Calculated properties

Q: What does r2SCAN meta-GGA give for Ba3Au2In (P4/mmm)?
A: The unscreened free-carrier plasma energy ħω_p is 3.92 eV, the lowest unscreened intraband plasma energy over electric-field directions is 3.36 eV, the lowest-energy plasmon is 8.66 eV, the −ε′/ε″ (633 nm) is 0.49, the solar absorptivity of the opaque material is 41 % and the T_vis of a 10 nm film is 45 %.